Calculated properties

| formula | space group | experiment | method | remark | formation energy [eV per atom] |
|---|---|---|---|---|---|
| C3 Ge9 Sn4 | P3m1 | - | PET-OMAD-S (machine-learned potential) | - | 0.46 |
| Hf1 Nb1 Si6 V1 | P2 | - | LDA | doubtful: it includes the strain energy of another functional's geometry | -0.55 |
| ordered AlIn0.5Ga0.5O3 | P-6m2 | - | PBEsol | - | -2.10 |
| Ge3 N8 Zr3 | Imm2 | - | PBE | doubtful: it includes the strain energy of another functional's geometry | -0.56 |
| ordered In0.75Ga0.25N | Cm | - | PBE | - | 0.02 |
| Al1 C3 Si1 Ta5 | R3m | - | PBEsol | - | -0.60 |
| MgTa2O6 | P42/mnm | - | r2SCAN | doubtful: it includes the strain energy of another functional's geometry | -3.17 |
| C2 Pb1 Si1 | P-3m1 | - | LDA | doubtful: it includes the strain energy of another functional's geometry | 1.10 |
| C2 O6 Sn1 | C2 | - | SevenNet-0 (machine-learned potential) | - | -1.11 |
| Cu1 Li1 Si2 | Cmcm | - | MACE-MPA-0 (machine-learned potential) | - | -0.07 |
| Co2 Fe1 Mn1 | Pmmm | - | PET-OMat-S (machine-learned potential) | - | 0.04 |
| Si3Ge5 | Cm | - | PBEsol | - | 0.03 |
| Rb4MgMn3F12 | Im-3m | - | PBE+U | - | -3.15 |
| K2 O19 Ti7 V2 | C2/m | - | PBE+U | - | -3.09 |
| ordered Ta0.5Nb0.5I4 | P422 | - | PET-OMat-S (machine-learned potential) | doubtful: it relaxed to a cell whose proportions differ from the given one's by over 8% | -0.52 |
| La1 Li1 Se8 W2 | I-4 | - | RPBE | doubtful: it includes the strain energy of another functional's geometry | -0.53 |
| Pt1 S2 Se2 Ti1 | P2/m | - | SevenNet-0 (machine-learned potential) | doubtful: it includes the strain energy of another functional's geometry | -0.77 |
| LaPt | Cmcm | formation enthalpy = -199 kJ/mol (298 K, high temperature calorimetry) | PW91 | doubtful: it includes the strain energy of another functional's geometry | -1.18 |
| Co1 Hg1 O4 Pt2 | P2/m | - | PBEsol | - | -0.43 |
| B7 Ga1 N7 P1 | Imm2 | - | LDA | - | -0.43 |
| Nb1 O3 Sr1 | P4/mbm | - | PBEsol | - | -2.95 |
| fluorite ZrO2 | - | ZrO2 (phase not stated): formation enthalpy = -1101 kJ/mol (298 K) | PBEsol | - | -3.49 |
| Te1 Ti1 | F-43m | - | SevenNet-0 (machine-learned potential) | - | -0.04 |
| Bi1 In1 Pt2 | Pmn2_1 | - | r2SCAN | doubtful: it includes the strain energy of another functional's geometry | -0.34 |